Within r2SCAN meta-GGA, Nb-doped MgZnO2 (Pmc2₁), 12.5% Nb_Mg, 2.6×10²¹ cm⁻³ (long-range-ordered alloy, regularly spaced neutral dopants, constrained to the pristine r2SCAN cell, no SO coupling) (remark: not checked against measurements) is found to have a mean energy of the second-lowest majority-spin Nb d level in the conduction band (above the valence band edge) of 5.51 eV, a bottom of the second-lowest majority-spin Nb d level in the conduction band (above the valence band edge) of 5.03 eV, a top of the second-lowest majority-spin Nb d level in the conduction band (above the valence band edge) of 7.08 eV, a filling of the second-lowest majority-spin Nb d level in the conduction band of 0.0 % and a share on Nb of the second-lowest majority-spin Nb d level in the conduction band of 53 %.